substitutional Si on the Al site at the 180° domain wall lying in the (101̄0) plane of wurtzite AlN (the zigzag inversion boundary IDB*, charge +1, one defect per 185 Å² of wall, wall moving held flat) was studied in r²SCAN on r²SCAN+rVV10 geometries (remark: not checked against measurements; uncorrected for its images' field, which can attract the wall), where its barrier for the wall to step through the defect (easier direction) equals 6.066 eV, its barrier for the wall to step through the defect (harder direction) equals 6.202 eV, its highest overall climb for the wall to pass the defect (easier direction) equals 6.113 eV and its highest overall climb for the wall to pass the defect (harder direction) equals 6.202 eV.
Within harmonic transition-state theory on rev-vdW-DF2, the reaction Ti(NH3)Br4* → TiBr4* + NH3* on N/Ti-terminated TiN(100) (remark: this method missed its lab check on barriers; a lower minimum than the products' lies just after the saddle; only an estimate, as no saddle converged) is found to have a log10 of the backward rate constant in s⁻¹ (300 °C, per site at unit coverages) of 8.1.
A Ga atom (neighbours O at 1.86, 1.86 and 1.92 Å; nearest metal Ga at 2.76 Å; 2.95 Å from the defect) with the most spin in its sphere at an O vacancy holding one H (charge 0; as H on metal; the missing O was bonded to 3 Ga; nearest metals Ga at 1.9 Å, Ga at 2.0 Å, Ga at 3.0 Å, Ga at 3.0 Å and Ga at 3.0 Å) in amorphous Ga2O3 was studied in r2SCAN meta-GGA (remark: not checked against measurements; a learned potential made the glass; this method's Ga and In couplings were 30 to 70% too small in two measured radicals; the isotropic part lacks core polarization; this form is never the stable one in HSE06), where its isotropic ⁶⁹Ga hyperfine coupling equals 3416 MHz, its principal ⁶⁹Ga hyperfine value (smallest in size) equals 3342 MHz, its principal ⁶⁹Ga hyperfine value (middle in size) equals 3345 MHz and its principal ⁶⁹Ga hyperfine value (largest in size) equals 3561 MHz.
gaseous LaCl3(AsH3) (name: (arsine)trichlorolanthanum) was studied in B2GP-PLYP-D3(BJ)//ωB97X-D3(BJ) (remark: not checked against measurements), where its vertical ionization energy equals 10.57 eV, its adiabatic ionization energy equals 9.20 eV, its vertical electron affinity equals 0.57 eV, its adiabatic electron affinity equals 1.07 eV and its anion vertical detachment energy equals 1.40 eV.